Formula & Space group & Method & Volume [Å³/atom] \\
\hline
rhombohedral Au2 Cu1 Zn4 & R$\bar{3}$m & r2SCAN meta-GGA & 15.8 \\